Computed values

According to HSE06 hybrid DFT, a Si vacancy near the interface of SiO2 on Si(001) under 1.5% biaxial compression (7.7 Å into the Si from interface 1, at a site bonded to 4 Si) (remark: one site in one model; this method missed its lab check) has a vertical (Franck–Condon) transition level from charge state -1 to -2, above EV of Si of 0.93 eV, an energy gained by relaxing the defect in charge state -2 from the geometry of charge state -1 of 0.11 eV, a vertical (Franck–Condon) transition level from charge state -2 to -1, above EV of Si of 0.75 eV, an energy gained by relaxing the defect in charge state -1 from the geometry of charge state -2 of 0.06 eV and a configuration coordinate displacement ΔQ for the -1/-2 transition of 1.2 amu^½ Å.